r2SCAN meta-GGA run on Pd2Si (P-62m), diffusion of interstitial Cl, on the way Cl takes a site of Pd and pushes that atom out, at the highest saddle for diffusion in three dimensions, Cl next to 1 Si and 4 Pd, host Si/Pd displaced off the lattice sites finished: Bader charge of Cl = -0.66 e, Bader volume of Cl = 17.0 Å³
r2SCAN on r2SCAN+rVV10 geometries run on bare, distorted (100) surface of cubic TaN, Cl atom (bonded to Zr, and to Ta of the surface; one of 4 alike) of intact adsorbed ZrCl4, 0.65 nm⁻² coverage (remark: the thin slab distorts; the surface is metastable, as it has a lower form) finished: Bader charge of Cl (ground state) = -0.69 e, Bader charge of Cl (with the core hole, counting its charge) = -0.06 e, adsorbate's gain of Bader electrons with the core hole (which overstates the charge transfer) = 0.59, range of the initial-state Cl 2p3/2 shifts over the like atoms (highest less lowest) = 0.16 eV